With r²SCAN, we obtain for LuRhH₆ [#216] an E_form of -0.47 eV/atom.